{"compound": "(101) surface of α-cristobalite SiO2 with a single-silanol density of 4.9 nm⁻²", "system": "C atom (in C10H18HfNO; bonded to H, O and 2 C) of the adsorbed product of the step O-Hf(C5H5)(NMe2)2* + iPrOH → O-Hf(C5H5)(NMe2)(OiPr)* + HNMe2 (earlier: HfCp(NMe2)3 binds at O-H and loses NMe2 as HNMe2), surface concentration Γ = 0.61 nm⁻²", "method": "r2SCAN on r2SCAN+rVV10 geometries", "remark": "the product may have lower forms", "ground-state Bader charge of C [e]": 0.54, "final-state partial charge on C from Bader analysis, including the charge of the core hole [e]": -0.55, "increase in the adsorbate's Bader electron population with the core hole (an overestimate of the charge transfer)": 0.08}